First-principles data

* Mn2WGe (space group Pmmm): r²SCAN total magnetic moment per atom 0.00 μB per atom
* K2AgCuF6 (space group Fm-3m): r2SCAN+U total magnetic moment per atom 0.00 μB per atom
* ordered LaSn0.5Si0.5 (space group P21/m): r²SCAN total magnetic moment per atom 0.00 μB per atom
* AcAg3F8 (space group Cm): r²SCAN total magnetic moment per atom 0.00 μB per atom
* CaAg3Fe4O12 (space group Im-3): r2SCAN+U total magnetic moment per atom 0.00 μB per atom
* La4GeBi (space group P21/m): r²SCAN total magnetic moment per atom 0.00 μB per atom
* Mn3SnGe2 (space group P6/mmm): r²SCAN total magnetic moment per atom 0.00 μB per atom
* MgV4S8 (space group F-43m): r²SCAN total magnetic moment per atom 0.46 μB per atom